First-principles data

* GeSiS2Se2 (C2), neutral Si vacancy, 30-atom cell, from the pure elements: DFT-PBEsol (remark: doubtful: it includes the strain energy of another functional's geometry) formation energy 3.51 eV
* RbNiCl3 (P63/mmc), neutral Ni vacancy, 30-atom cell, from the pure elements: DFT-PBEsol (remark: doubtful) formation energy 1.65 eV
* Al₃As₂Sb (P3m1, No. 156), neutral Sb vacancy (site 2 of 2), supercell size: 36 atoms, reference: pure elements: DFT-r2SCAN (remark: doubtful: it includes the strain energy of another functional's geometry) formation energy 3.54 eV
* Mg3FCl5 (P3m1), neutral Cl interstitial, 36-atom cell, from the pure elements: PBE+D3(BJ) formation energy 1.25 eV
* ordered AlSe₀.₇₅S₀.₂₅ (P3m1, No. 156), neutral native Se interstitial, supercell size: 32 atoms, reference: pure elements: SevenNet-l3i5 (machine-learned potential) (remark: doubtful: it includes the strain energy of another functional's geometry) formation energy 0.38 eV
* Au2Na (Fd-3m), neutral Na vacancy, 24-atom cell, Na-rich: PET-OMAD-S (machine-learned potential) formation energy 1.31 eV
* ordered In₀.₅Al₁.₅O₃ (R3, No. 146), neutral Al on the In site, supercell size: 40 atoms, reference: pure elements: MS2 (remark: doubtful: it includes the strain energy of another functional's geometry) formation energy -3.18 eV
* Mg₂SnSiN₄ (I-4, No. 82), neutral Mg on the Sn site, supercell size: 32 atoms, reference: pure elements: DFT-PBE (remark: doubtful: it includes the strain energy of another functional's geometry) formation energy 1.58 eV